DFT results

PBE+D3(BJ) predicts that ordered MoSe1.5Te0.5 (space group P-3m1) has an energy relative to the P3m1 order with 6% unlike pairs of 1.081 meV/atom.